DFT results

Ba6Al2O8(O2) in I4/m by DFT (r2SCAN) → shear modulus μ 16 GPa, modulus of elasticity 44 GPa
Hf2AsTe2 in R-3m by r²SCAN+rVV10 → shear modulus μ 28 GPa, modulus of elasticity 70 GPa
TiIrZn2 in Pmmn by DFT (r2SCAN) → shear modulus μ 68 GPa, modulus of elasticity 179 GPa
Ti2Ga in P6_3/mmc by DFT (r2SCAN) → shear modulus μ 71 GPa, modulus of elasticity 178 GPa